Computed values

A freestanding sheet of lead monoxide (PbO) was studied in PBE, where its electron affinity equals 2.0 eV.

A sheet of CdSMoO6 was studied in r²SCAN, where its electron affinity equals 5.8 eV.